DFT results

When the V$_{2}$MoO$_{6}$ (100) surface in P4$_{2}$/mnm, no. 136 (9.3 Å slab) is calculated with r2SCAN+rVV10, the mean density of states in a window of roughly ±0.2 eV centred on E$_{F}$ is 0.255 states/eV per atom, the spin polarization near E$_{F}$ is 99.93 % and the largest on-site spin moment is 1.212 μ_B.
When the LaCo$_{2}$P$_{2}$ (100) surface in P4/nmm, no. 129 (4.0 Å slab) is calculated with r2SCAN+rVV10 (remark: doubtful), the mean density of states in a window of roughly ±0.2 eV centred on E$_{F}$ is 0.515 states/eV per atom, the spin polarization near E$_{F}$ is -7.06 % and the largest on-site spin moment is 1.541 μ_B.
We ran PBEsol on the Pt$_{2}$Ni$_{5}$Ga$_{2}$ (100) surface in C2/m, no. 12 (10.5 Å slab) and found that its mean density of states in a window of roughly ±0.2 eV centred on E$_{F}$ is 1.374 states/eV per atom.
We ran r²SCAN on TaMo$_{3}$ in P4/nmm, no. 129 and found that its mean density of states in a window of roughly ±0.2 eV centred on E$_{F}$ is 0.385 states/eV per atom.
We ran HSEsol on the W$_{2}$IrRh (100) surface in I4/mmm, no. 139 (7.7 Å slab) and found that its mean density of states in a window of roughly ±0.2 eV centred on E$_{F}$ is 0.716 states/eV per atom.
When the Hf$_{2}$Ni$_{4}$ZnAl (11$\bar{2}$0) surface in P$\bar{3}$m1, no. 164 (10.1 Å slab) is calculated with LDA, the mean density of states in a window of roughly ±0.2 eV centred on E$_{F}$ is 0.658 states/eV per atom.
We ran r2SCAN+rVV10 on the TiMnIrZn (110) surface in F$\bar{4}$3m, no. 216 (6.3 Å slab) (remark: doubtful) and found that its mean density of states in a window of roughly ±0.2 eV centred on E$_{F}$ is 0.606 states/eV per atom, its spin polarization near E$_{F}$ is -24.81 % and its largest on-site spin moment is 4.079 μ_B.
When the Rh$_{3}$Al$_{4}$ (10$\bar{1}$1) surface in R$\bar{3}$m, no. 166 (10.7 Å slab) is calculated with LDA, the mean density of states in a window of roughly ±0.2 eV centred on E$_{F}$ is 0.488 states/eV per atom.